DFT results

RPBE ΔSCF on r2SCAN+rVV10 geometries gives an N atom (in C2H6NSi; bonded to 2 C and Si) of reacted SiH3(NMe2) (split into C2H6NSi (on Ru) and 3 × H (on Ru)) on pristine ruthenium (0001) substrate (at a coverage of 0.99/nm²) (remark: not checked against measurements; other products may be lower) a core-level N 1s binding-energy shift (relative to N bonded to 2 C and Si in gaseous SiH3(NMe2), after adding the adsorbate-free surface's work function) of -1.01 eV.

r2SCAN ΔSCF on r2SCAN+rVV10 geometries gives an N atom (in C6H20InN3; bonded to 2 C and In; accepting an H bond from O) of reacted In(NMe2)3 (turned into C6H20InN3 (with H2 from the slab, on O)) on SiO$_{2}$(101) (α-cristobalite, single SiOH: 4.9 nm⁻²) (at a coverage of 0.61/nm²) (remark: not checked against measurements; other products may be lower) a core-level N 1s binding-energy shift (relative to N bonded to 2 C and In in gaseous In(NMe2)3) of 0.86 eV, an initial-state part of the N 1s shift (relative to N bonded to 2 C and In in gaseous In(NMe2)3) of 1.39 eV and a final-state (screening) part of the N 1s shift (relative to N bonded to 2 C and In in gaseous In(NMe2)3) of -0.53 eV.

HSE06 ΔSCF on r2SCAN geometries gives a nearest-neighbor N$_{\mathrm{i}}$–Bi$_{\mathrm{Si}}$ pair in c-silicon (charge 0, atom: N with 3 Si at 1.72 to 1.77 Å, part of the defect) (remark: such values missed their lab check; one k-point can split like atoms by about 0.3 eV) a N 1s core-level shift with respect to N_Si in the -1 charge state of -0.50 eV.

r2SCAN ΔSCF on r2SCAN+rVV10 geometries gives an N atom (in C4H12NSi; bonded to 2 C and Si, and to Ga of the surface) of reacted SiMe3(NMe2) (split into C4H12NSi (on Ga and N) and CH3 (on Ga)) on clean GaN(10$\bar{1}$0) slab (at a coverage of 1.01/nm²) (remark: not checked against measurements; other products may be lower) a N 1s core-level shift relative to N bonded to 2 C and one Si in gas-phase SiMe3(NMe2) of 1.11 eV, a N 1s core-level shift in the initial-state approximation, referenced to N bonded to 2 C and Si in gaseous Me3SiNMe2 of 2.83 eV and a N 1s final-state shift relative to N bonded to 2 C and Si in gas-phase DMATMS of -1.72 eV.

PBEsol ΔSCF on r2SCAN+rVV10 geometries gives an N atom (bonded to 2 C and Zr, and to Si of the surface; one of 3 alike) of intact adsorbed Zr(NEtMe)4 on (111)-oriented CoSi$_{2}$ with a bare surface ending in the atomic planes Si, Co, Si (at a coverage of 0.91/nm²) (remark: not checked against measurements) a core-level N 1s binding-energy shift (relative to N bonded to 2 C and Zr in gaseous Zr(NEtMe)4, after adding the adsorbate-free surface's work function) of 1.34 eV.

HSE06 ΔSCF on r2SCAN geometries gives a nearest-neighbor V$_{\mathrm{N}}$–C$_{\mathrm{Si}}$ pair in beta-silicon nitride (charge +1, on the N site with 3 Si at 1.73 Å, atom: N with 1 C at 1.40 Å and 2 Si at 1.82 to 1.84 Å, 1.4 Å from the defect) (remark: such values missed their lab check) a nitrogen 1s core-electron binding energy minus its value at the same site in the defect-free lattice of 1.86 eV and a N 1s binding energy minus its site-averaged value in the defect-free lattice of 1.96 eV.

RPBE ΔSCF on r2SCAN+rVV10 geometries predicts that an N atom (bonded to 2 C and Si, and to Ta of the surface; one of 2 alike) of intact adsorbed SiMe2(NMe2)2 on distorted cubic TaN(100) without adsorbates (at a coverage of 0.65/nm²) (remark: not checked against measurements; the thin slab distorts; the surface is metastable, as it has a lower form; partly dissociated, with a bond stretched by over 18%; the slab is probably too thin, so it may be 0.4 eV off; the hole is probably overscreened in this small cell) has a N 1s core-electron binding energy shift (ΔCEBE) from N attached to 2 C and one Si in an isolated SiMe2(NMe2)2 molecule after adding the work function of the surface without adsorbate of -1.08 eV.

PBEsol ΔSCF on HSE06 geometries gives an N atom (bonded to 1 H at 1.03 Å, 2 Si at 1.83 to 1.88 Å and 1 Ga at 1.99 Å; 3.0 Å from the defect's centre; 1.0 Å into the amorphous Si3N4 from the interface at the Ga face (0001) of GaN) at an N vacancy (charge -1; 3.7 Å into the amorphous Si3N4 from the interface at the Ga face (0001) of GaN) in a stack of Si$_{3}$N$_{4}$/GaN structure with polar interfaces (remark: atoms' shifts narrowly missed their lab check; one small model of the interface; includes a wider rearrangement of the stack; atoms move off their sites) a defect-induced shift in the N 1s binding energy of the same atom of -0.50 eV, a ΔE$_{B}$^initial(N 1s) vs. the same atom without the defect of -0.48 eV and a final-state contribution to the N 1s core-level shift relative to the same atom without the defect of -0.02 eV.

r2SCAN ΔSCF on r2SCAN+rVV10 geometries predicts that an N atom (bonded to N, and to Hf of the surface) of intact adsorbed N2O on HfO$_{2}$ (amorphous, 6.7 surface OH per nm²) (at a coverage of 0.84/nm²) (remark: not checked against measurements; one small patch, and a learned potential made the glass; less sure, as electrons probably drifted into a level that the hole pulls down) has a BE(N 1s) − BE(N 1s, N bonded to N in N$_{2}$O gas) of -1.91 eV and a final-state contribution to the N 1s core-level shift relative to N bonded to N in gas-phase N$_{2}$O of -2.20 eV.

HSE06 ΔSCF on r2SCAN+rVV10 geometries gives an N atom (in C9H24HfN3; bonded to 2 C and Hf; one of 3 alike) of the adsorbed product of the step N-H* + Hf(NEtMe)4 → N-Hf(NEtMe)3* + HNEtMe on AlN(10-10), with one NH2 on each top Al and one H on each top N (coverage 1.08 per nm²) (remark: not checked against measurements; the product may have lower forms) a N 1s core-electron binding energy (CEBE) relative to that of N with 2 C and one Hf as bonded neighbors in the free TEMAH molecule of -1.58 eV.

r2SCAN ΔSCF predicts that N$_{\mathrm{B}}$ in zinc blende boron nitride (charge 0, atom: N with 3 B at 1.46 Å, 2.3 Å from the defect) (remark: such values missed their lab check) has a N 1s core-level shift relative to the perfect crystal of -2.66 eV, an initial-state contribution to the N 1s core-level shift relative to the perfect crystal of -2.81 eV and a ΔE$_{B}$(N 1s) due to final-state effects (vs. the pristine host) of 0.15 eV.

PBEsol ΔSCF on r2SCAN+rVV10 geometries predicts that an N atom (bonded to 2 C and Si, and to Zr of the surface; one of 2 alike) of intact adsorbed SiMe2(NMe2)2 on clean monoclinic ZrO$_{2}$($\bar{1}$11) surface (at a coverage of 0.75/nm²) (remark: not checked against measurements) has a change in N 1s binding energy from that of N bonded to one Si and 2 C in bis(dimethylamino)dimethylsilane vapour of 0.79 eV.